Computed values

Within r²SCAN+rVV10, the (110) surface of TiNiSb (F-43m) is found to have an electron work function of 4.4 eV.

Within DFT (r2SCAN), the (0001) facet of hexagonal Hf₅Ge₃ (P6₃/mcm, hexagonal) is found to have an electron work function of 3.5 eV.

Within DFT (r2SCAN), the (30-1) facet of monoclinic Nb₅Mo (C2/m, monoclinic) is found to have an electron work function of 4.6 eV.

The (31-1) facet of monoclinic Th₄Ge₃N₂ (C2/m, monoclinic) was studied in r²SCAN+rVV10, where its electron work function equals 3.5 eV.